1. amorphous Al2O3 with 7.2 OH per nm², surface Al atom (bonded to 4 O, and to F of the adsorbate; 1.4 Å below the adsorbate-free surface's top heavy atom) beside reacted MoF6 (split into F5MoO (with O from the slab, with no bond to the surface) and F (on Al)), coverage 0.90 per nm²: r2SCAN+rVV10 (remark: one small patch, and a learned potential made the glass; the surface is metastable, as it has a lower form; includes a rearrangement of the slab; other products may be lower) d_min(Al–O) 1.77 Å, longest Al–O bond length 2.22 Å, Al–F(ads) bond length 1.67 Å